Task: estimate the WC result for the (1 1 0) facet of TiSiC₂ (Pmc2₁) (t_film = 11.4 Å) (remark: doubtful: it includes the strain energy of another functional's geometry).
Answer: surface energy 1.95 J m-2

Task: estimate the HISS result for the (1 1 0) facet of Ag-Sn-Bi compound AgSnBi (I4mm) (t_film = 11.9 Å).
Answer: average DOS within approximately ±0.2 eV of the Fermi level 0.318 states/eV per atom

Q: What does vdW-DF3-opt2 give for Ni(Pd) (10-fold site) in Sc-Pd-Sn compound ScPdSn (P6̄2c) (1 of 12 replaced)?
A: The average DOS within approximately ±0.4 eV of the Fermi level is 0.422 states/eV per atom.

Task: estimate the PBEsol result for the (112̄0) facet of yttrium scandium aluminum nitride (YScAl₂N₄) (R3m) (t_film = 6.2 Å).
Answer: VBM depth below vacuum 3.81 eV

Q: What does r2SCAN give for barium magnesium oxide (Ba₃MgO) (Pm3̄m)?
A: The average DOS within approximately ±0.4 eV of the Fermi level is 0.872 states/eV per atom, the Hill-averaged shear modulus GH is 12.09 GPa, the E_VRH is 31.77 GPa, the C11 is 35.72 GPa, the C12 is 24.77 GPa and the C44 is 20.40 GPa.

Q: What does r²SCAN+D4 give for Te(Se)× (next to 3 Cd and 1 Hg) in HgCd₂Se₂Te (Cm) (36-atom supercell, elemental reference states)?
A: The formation enthalpy is 0.38 eV.

Q: What does PBEsol give for hafnium cobalt arsenide (HfCo₄As₂) (P4₂/mnm)?
A: The cell length a is 6.955 Å, the lattice parameter c is 3.646 Å, the theoretical density is 10.62 g/cm^3, the avg. NN distance rNN is 2.367 Å and the shortest interatomic distance is 2.302 Å.

Task: estimate the r²SCAN+D4 result for the (112̄0) facet of Ba-Sr compound Ba₅Sr₂ (R3̄m) (t_film = 6.8 Å).
Answer: work function φ 2.38 eV

Q: What does TM give for the (001) surface of FeCo2Al8 (Immm) (15.9 Å film) (remark: not the ground state; doubtful)?
A: The work function φ is 4.54 eV.

Q: What does rVV10 give for WNbS₃Te (Pm)?
A: The average DOS within approximately ±0.4 eV of the Fermi level is 0.511 states/eV per atom.

Q: What does PBEsol give for a film, in (112̄0) orientation, of SnTa₄C₂P (roughly 8 angstroms thick, using the ordered phase's crystallographic axes, outermost tin atoms replaced by aluminum)?
A: The theoretical electronic band gap is 0.00 eV.

Task: estimate the HSE06 result for the Hf-Ta-Au compound Hf₂TaAu (P4/mmm).
Answer: theoretical electronic band gap 0.00 eV